Within DFT (r2SCAN), the complex formed by oxygen-site nitrogen and an aluminum-site vacancy (NO–VAl) in theta-Al2O3 (remark: N_O–v_Al(-3) may not be converged; N_O–v_Al can rearrange into a lower defect) is found to have a triple acceptor level (-2/-3) above E_v of 2.64 eV.